DFT results

At the r²SCAN, static, by perturbation theory level, lead zinc tungstate (I4mm) shows a powder average of the second-order non-linear coefficient d at zero frequency of 3.25 pm/V and a maximum static SHG coefficient for parallel polarizations of 7.67 pm/V.

At the r²SCAN+D4 level, Ga₃GeS₃ (R3̄m) shows a calculated bandgap of 0.43 eV.

According to phonons alone in r²SCAN, at 300 K, LaCu₄Ga intermetallic (Cmmm) has a mean free path of conduction electrons at 300 K with the r2SCAN meta-GGA of 6.4 nm.

At the DFT (r2SCAN) level, Mg₅CdTe₂O₁₂ (P3₁) shows an E_f of -2.15 eV per atom.

According to DFT (r2SCAN), HfNb₃Ga₂C₂ (hafnium niobium gallium carbide) (P3m1) has an average volume per atom of 14.8 A^3/atom.

As measured, RuAsSe (P21/c) has a density of 8.11 g/cm³ (arsenopyrite type, 298 K, X-ray density). At the r²SCAN+rVV10 level, RuAsSe (P2₁/c) shows a ρ_calc of 8.07 g/cm³ and a cohesive energy Ec of 4.65 eV per atom.

According to r²SCAN+rVV10, Sr₃SnSe₄ (strontium tin selenide) (R3m) has an E_f of -1.91 eV per atom.

Experiment gives Ga2S3 (Cc) a cohesive energy of 3.92 eV per atom (heats of formation). Experiment gives Ga2S3 (hexagonal) a density of 3.7 g/cm³. At the r²SCAN+rVV10 level, gallium(III) sulfide (C2/m) (non-spin-polarized) shows a ρ_calc of 3.40 g/cm³ and a cohesive energy Ec of 3.80 eV per atom.